{"formula": "SbTiZn2", "sg": "I-4m2", "xc": "DFT-PBEsol", "remark": "without LO-TO splitting", "highest zone-center phonon frequency [cm⁻¹]": 226}
{"formula": "C2CuNa", "sg": "P4/mmm", "xc": "rev-vdW-DF2", "remark": "doubtful", "hole mass (harmonic mean over directions) [m_e]": 1.635}
{"formula": "YNiSi2", "sg": "Amm2", "xc": "PBEsol+DMFT", "largest lasting moment of a d shell in the paramagnet [μB]": 0.047, "largest instantaneous moment of a d shell [μB]": 0.956, "mass enhancement of the quasiparticles": 1.079}
{"formula": "CuAlTe2 (copper aluminum telluride)", "sg": "I-42d", "case": "biaxial ε_∥ = -0.8%, (001) plane", "xc": "M11", "calculated smallest direct gap [eV]": 6.558, "expt.": "unstrained CuAlTe2 (I-42d): band gap 2.06 eV"}
{"formula": "O4SiSn", "sg": "I-4", "case": "-3.6% [100] uniaxial strain", "xc": "DFT-HSE06", "calculated band gap [eV]": 5.2}
{"formula": "Ca2IrNi", "sg": "R3m", "xc": "r2SCAN+rVV10", "volume [Å³ per atom]": 26}
{"formula": "Ag2BiBr6Na", "sg": "R3", "xc": "DFT-PBEsol", "formation energy [eV per atom]": -0.8}
{"formula": "Ag2Cl6NaTl", "sg": "R3", "xc": "DFT-r2SCAN", "lowest optical phonon at the zone centre (negative if imaginary) [cm⁻¹]": 37.62}
{"formula": "AlMg2NaS4", "sg": "I-42m", "xc": "DFT-PBEsol", "remark": "doubtful", "hole mass (harmonic mean over directions) [m_e]": 1.735}
{"formula": "Ga4InP4Sb", "sg": "R3m", "xc": "DFT-PBEsol", "shear modulus (Hill average) [GPa]": 39.47, "Young's modulus (Hill average) [GPa]": 99.84, "elastic constant C11 [GPa]": 128.4, "elastic constant C12 [GPa]": 44.63, "elastic constant C13 [GPa]": 35.82, "elastic constant C33 [GPa]": 147.7}
{"formula": "Cu2HfZn", "sg": "P4/mmm", "xc": "PET-MAD-S 1.6 (machine-learned potential)", "elastic constant C44 [GPa]": 68.77, "Poisson's ratio (Hill average)": 0.341, "longitudinal speed of sound in a polycrystal [km/s]": 4.156, "transverse speed of sound in a polycrystal [km/s]": 2.044, "elastic Debye temperature [K]": 277.6}
{"formula": "Hg2S4SeZn3", "sg": "Imm2", "xc": "PET-OMat-S (machine-learned potential)", "formation energy [eV per atom]": -0.5}
{"formula": "Cu2SSc2Te3", "sg": "C2", "xc": "DFT-r2SCAN", "volume [Å³ per atom]": 23}
{"formula": "GeNi2Si5Sr2", "sg": "Amm2", "xc": "DFT-PBEsol", "bulk modulus [GPa]": 97}
{"formula": "Ga4Sb2SnTe", "sg": "I-42m", "xc": "PET-OMAD-S (machine-learned potential)", "remark": "without LO-TO splitting", "highest zone-center phonon frequency [cm⁻¹]": 228}
{"formula": "B2PSb", "sg": "P-4m2", "case": "+3.38% shear, axes [110] and [001]", "xc": "DFT-PBEsol", "remark": "without LO-TO splitting", "highest zone-center phonon frequency [cm⁻¹]": 710}